First-principles data

formula	space group	system	functional	result
V3Cr2B6	Cmmm	(111) surface, no spin	GGA-PBEsol	electron work function 4.9 eV
P2-NaCoO2	P63/mmc	-	r²SCAN+rVV10	shear modulus G 98 GPa; Young modulus 246 GPa